Simulation summary

Within LAK on r2SCAN geometries, an O atom (bonded to 2 In and 1 Zn at 1.85 to 2.09 Å) in amorphous InGaZnO4 (defect-free, quenched sample 7) (remark: such values missed their lab check; a learned potential made the glass) is found to have a quadrupole coupling C_Q of ¹⁷O of 3.33 MHz.